Cu substituting for Al at the Σ5 (210)[001] symmetric tilt grain boundary in CsCl-type NiAl, 1.36 solute atoms per nm²
functional: r2SCAN meta-GGA
remark: not checked against measurements
segregation energy at the most favourable site relative to the corresponding bulk NiAl site, negative if bound: -0.13 eV